Within ωB97M-V/SMD//B3LYP-D4 with no outer waters, the aqueous conversion of [WO2(C2H4O2)(OH)2(H2O)] (distorted octahedral, singlet, ligand bound by 1 carboxyl O, protonated at carboxyl O) to [WO2(C2H3O2)(OH)(H2O)] (octahedral, singlet, ligand bound by 2 carboxyl O) (balanced by liquid water; ligand, in any protonation state: acetate) (remark: not checked against measurements) is found to have a ΔG° at 25 °C of -1.4 kJ/mol.
the formation of trigonal-bipyramidal [ZnF(H₂O)₄]⁺(aq) from octahedral [ZnF(H₂O)₅]⁺(aq) (both singlets) (liquid water as the balancing species) was studied in r2SCAN-D4/SMD//B3LYP-D4 with no outer waters (remark: not checked against measurements), where its ΔG° at 25 °C equals 7.3 kJ/mol.
the aqueous conversion of [Zn(CH2N5)(H2O)5]⁺ (octahedral, singlet, ligand bound by 1 ring N) to [Zn(CH2N5)(H2O)4]⁺ (trigonal bipyramidal, singlet, ligand bound by 1 ring N) (balanced by liquid water; ligand, in any protonation state: 5-aminotetrazolate) was studied in PBE0-D3(BJ)/SMD//B3LYP-D4 with no outer waters (remark: not checked against measurements), where its ΔG° at 25 °C equals 3.2 kJ/mol.
the aqueous conversion of [Cu(NH2OH)(H2O)3]⁺ (roughly seesaw, singlet, ligand bound by 1 amine N, protonated at O on N) to [Cu(NH2OH)(H2O)2]⁺ (T-shaped, singlet, ligand bound by 1 amine N, protonated at O on N) (balanced by liquid water; ligand, in any protonation state: hydroxylamine) was studied in ωB97M-V/SMD//B3LYP-D4 with no outer waters (remark: not checked against measurements), where its ΔG° at 25 °C equals -5.0 kJ/mol.
Within r2SCAN-D4/SMD//B3LYP-D4 with no outer waters, the aqueous conversion of [Hf(C3H2O4)2(H2O)3] (distorted pentagonal bipyramidal, singlet, ligand bound by 4 carboxyl O) to [Hf(C3H2O4)(C3H3O4)(OH)(H2O)2] (pentagonal bipyramidal, singlet, ligand bound by 4 carboxyl O, protonated at carboxyl O) (balanced by liquid water; ligand, in any protonation state: malonate) (remark: not checked against measurements) is found to have a ΔG° at 25 °C of 3.0 kJ/mol.
Within ωB97M-V/SMD//B3LYP-D4 with no outer waters, the aqueous conversion of [RuF3(OH)(H2O)2] (octahedral, triplet) to [RuF3(OH)(H2O)2] (octahedral, singlet) (remark: not checked against measurements) is found to have a ΔG° at 25 °C of 68.2 kJ/mol.
Within r2SCAN-D4/SMD//B3LYP-D4 with no outer waters, the aqueous conversion of [TiF(H2O)5]³⁺ (octahedral, singlet) to [TiF(H2O)6]³⁺ (pentagonal bipyramidal, singlet) (liquid water as the balancing species) (remark: not checked against measurements) is found to have a ΔG° at 25 °C of 3.5 kJ/mol.
Within PBE0-D3(BJ)/SMD//B3LYP-D4 with no outer waters, the aqueous conversion of [Ni(C6H4O2)(OH)(H2O)3]⁻ (octahedral, triplet, ligand bound by 2 phenolic O) to [Ni(C6H4O2)(OH)(H2O)]⁻ (tetrahedral, triplet, ligand bound by 2 phenolic O) (balanced by liquid water; ligand, in any protonation state: catecholate) (remark: not checked against measurements) is found to have a ΔG° at 25 °C of 1.6 kJ/mol.